Calculated properties

formula; system; theory; remark; adsorption energy for molecular (undissociated) adsorption, negative if favourable [eV]
bare TiN(100) slab; "MoCl5 adsorbed on a full inhibitor layer of benzaldehyde (bound by benzaldehyde → benzaldehyde*; 2.2 per nm²), lateral cell area: 1.78 nm²"; optB88-vdW//r²SCAN+rVV10; not checked against measurements; -3.83